Al2MgSe4 in R-3m, rhombohedral
functional: r2SCAN+rVV10
mass per unit volume: 3.90 g cm⁻³
energy above the convex hull of competing phases: 23 meV/atom
atomization energy per atom: 4.00 eV atom⁻¹

Ag3O in P-31m, trigonal
functional: optB86b-vdW
mass per unit volume: 9.26 g cm⁻³
energy above the convex hull of competing phases: -11 meV/atom
electronic density of states at the Fermi level N(E_F): 0.18 per eV per atom

Nb2NiOs5 in Pmmn
functional: r²SCAN
mass per unit volume: 17.16 g cm⁻³
atomization energy per atom: 7.40 eV atom⁻¹
electronic density of states at the Fermi level N(E_F): 0.799 per eV per atom

Au2K in I4/mmm, tetragonal
functional: GGA-PBE
mass per unit volume: 8.46 g cm⁻³
energy above the convex hull of competing phases: 83 meV/atom
atomization energy per atom: 2.55 eV atom⁻¹
electronic density of states at the Fermi level N(E_F): 0.30 per eV per atom

Ag7Br9O2V2 in Immm, orthorhombic
functional: r2SCAN+U+rVV10
mass per unit volume: 6.12 g cm⁻³
energy above the convex hull of competing phases: 64 meV/atom
electronic density of states at the Fermi level N(E_F): 0.22 per eV per atom

β-germanium telluride
functional: r2SCAN+D4
mass per unit volume: 6.32 g cm⁻³
experiment: density = 6.14 g/cm³ (halite)

Fe3Rb2Te4 in Ibam, orthorhombic
functional: r2SCAN+rVV10
mass per unit volume: 5.19 g cm⁻³
energy above the convex hull of competing phases: 26 meV/atom
atomization energy per atom: 3.47 eV atom⁻¹

Al4As5Ga in Cc, monoclinic
functional: r2SCAN+rVV10
mass per unit volume: 4.04 g cm⁻³
energy above the convex hull of competing phases: 10 meV/atom
atomization energy per atom: 3.90 eV atom⁻¹

NiO6Pr2Zr in P2_1/c, monoclinic
functional: r2SCAN+U
mass per unit volume: 6.73 g cm⁻³
energy above the convex hull of competing phases: 8 meV/atom

Rb4CO2(C2O4)2 in P2/m
functional: r²SCAN
mass per unit volume: 2.92 g cm⁻³
atomization energy per atom: 5.25 eV atom⁻¹

ReAsBr in F-43m
functional: r²SCAN
mass per unit volume: 8.91 g cm⁻³
energy above the convex hull of competing phases: 104 meV/atom
atomization energy per atom: 4.08 eV atom⁻¹

BHgO2 in P-1, triclinic
functional: r2SCAN+rVV10
mass per unit volume: 6.94 g cm⁻³
energy above the convex hull of competing phases: 33 meV/atom
atomization energy per atom: 4.90 eV atom⁻¹

Li5V2Mo3O10 in C2/m
functional: r2SCAN+U+rVV10
mass per unit volume: 5.08 g cm⁻³
energy above the convex hull of competing phases: 2 meV/atom

FeSiTa in Pnma, orthorhombic
functional: r²SCAN
mass per unit volume: 10.76 g cm⁻³
energy above the convex hull of competing phases: -69 meV/atom
atomization energy per atom: 6.29 eV atom⁻¹
electronic density of states at the Fermi level N(E_F): 0.57 per eV per atom

HfN2Zn in P3m1, trigonal
functional: GGA-PBE
mass per unit volume: 9.17 g cm⁻³
atomization energy per atom: 5.45 eV atom⁻¹

Mn2O6PbTh in Pmc2_1, orthorhombic
functional: r2SCAN+rVV10
mass per unit volume: 8.92 g cm⁻³
energy above the convex hull of competing phases: 38 meV/atom
atomization energy per atom: 5.91 eV atom⁻¹
electronic density of states at the Fermi level N(E_F): 0.11 per eV per atom

thortveitite-type cadmium pyrovanadate
functional: r2SCAN+rVV10
mass per unit volume: 4.78 g cm⁻³
energy above the convex hull of competing phases: 6 meV/atom
atomization energy per atom: 5.15 eV atom⁻¹

CClGd2I in P3m1, trigonal
functional: r2SCAN+rVV10
mass per unit volume: 6.47 g cm⁻³
atomization energy per atom: 5.25 eV atom⁻¹

CrF6KNi in F-43m, cubic
functional: GGA-PBE
mass per unit volume: 3.52 g cm⁻³
energy above the convex hull of competing phases: 29 meV/atom
atomization energy per atom: 4.24 eV atom⁻¹

FeLaO6Sb in P1, triclinic
functional: r²SCAN
mass per unit volume: 5.78 g cm⁻³
energy above the convex hull of competing phases: 10 meV/atom
atomization energy per atom: 5.31 eV atom⁻¹

CeGe3Ni in Cmmm, orthorhombic
functional: r²SCAN
mass per unit volume: 7.36 g cm⁻³
energy above the convex hull of competing phases: 18 meV/atom
atomization energy per atom: 4.66 eV atom⁻¹
electronic density of states at the Fermi level N(E_F): 0.55 per eV per atom

Pd2Si2Zr in I4/mmm, tetragonal, spin polarisation off
functional: GGA-PBE
mass per unit volume: 7.45 g cm⁻³
atomization energy per atom: 5.34 eV atom⁻¹
electronic density of states at the Fermi level N(E_F): 0.51 per eV per atom

Li2PbF6 in P-31m
functional: GGA-PBE
mass per unit volume: 5.15 g cm⁻³
energy above the convex hull of competing phases: -81 meV/atom
atomization energy per atom: 3.87 eV atom⁻¹

2H-niobium disulfide
functional: r2SCAN+rVV10
mass per unit volume: 4.44 g cm⁻³
experiment: density = 4.41 g/cm³ (hexagonal)

YbLu2Te4 in Cmmm
functional: r2SCAN+rVV10
mass per unit volume: 7.88 g cm⁻³
atomization energy per atom: 4.62 eV atom⁻¹
electronic density of states at the Fermi level N(E_F): 0.661 per eV per atom

NbNiP2 in Pnma
functional: GGA-PBE
mass per unit volume: 6.40 g cm⁻³
energy above the convex hull of competing phases: -17 meV/atom
atomization energy per atom: 5.45 eV atom⁻¹
electronic density of states at the Fermi level N(E_F): 0.34 per eV per atom
experiment: density = 6.25 g/cm³ (orthorhombic, directly measured density)

MnP-type vanadium arsenide, spin polarisation off
functional: r²SCAN
mass per unit volume: 6.90 g cm⁻³
atomization energy per atom: 4.34 eV atom⁻¹
electronic density of states at the Fermi level N(E_F): 0.41 per eV per atom
experiment: VAs (Pnma): density = 6.28 g/cm³

IrLuZn2 in Fm-3m, cubic
functional: GGA-PBE
mass per unit volume: 12.58 g cm⁻³
energy above the convex hull of competing phases: 150 meV/atom
atomization energy per atom: 3.82 eV atom⁻¹
electronic density of states at the Fermi level N(E_F): 0.65 per eV per atom

Cl7GaPb2 in P31m, trigonal
functional: r2SCAN+rVV10
mass per unit volume: 4.07 g cm⁻³
energy above the convex hull of competing phases: 72 meV/atom
atomization energy per atom: 3.21 eV atom⁻¹

BiKPt in P2_13, cubic
functional: r²SCAN
mass per unit volume: 7.62 g cm⁻³
energy above the convex hull of competing phases: 20 meV/atom
atomization energy per atom: 3.31 eV atom⁻¹
electronic density of states at the Fermi level N(E_F): 0.22 per eV per atom

Cu2K4Sb3Te8 in R-3m, rhombohedral
functional: r²SCAN
mass per unit volume: 4.93 g cm⁻³
energy above the convex hull of competing phases: 26 meV/atom
atomization energy per atom: 2.73 eV atom⁻¹
electronic density of states at the Fermi level N(E_F): 0.20 per eV per atom

Br4O2Rb6 in R-3c, rhombohedral
functional: r2SCAN+rVV10
mass per unit volume: 3.48 g cm⁻³
energy above the convex hull of competing phases: 80 meV/atom
atomization energy per atom: 3.02 eV atom⁻¹